DFT results

## Fe3Al5 in P4/mmm
DFT (PBEsol) results
lowest ω_opt(Γ) (< 0 if imaginary): 133.7 cm-1

## Sr2NiCuP2 in P-6m2, neutral V(P) (next to 3 Cu), 24-atom supercell
PBEsol+DMFT results
largest lasting magnetic moment of any d shell in the paramagnetic regime: 0.081 Bohr magnetons
maximum equal-time d-shell moment: 0.925 Bohr magnetons